DFT results

Compound & Space group & Case & Functional & DOS within ~0.2 eV of E_F [states/eV per atom] & Spin polarization near the Fermi level [%] & Largest single-site spin moment (m_max) [μ_B] \\
\hline
MoPt₂Te₆ & #12 & - & rev-vdW-DF2 & 0.591 & -3.38 & 0.882 \\
CsMnOSe & #129 & cell parameters taken from TlMnOSe & BEEF-vdW & 0.732 & 96.02 & 3.843 \\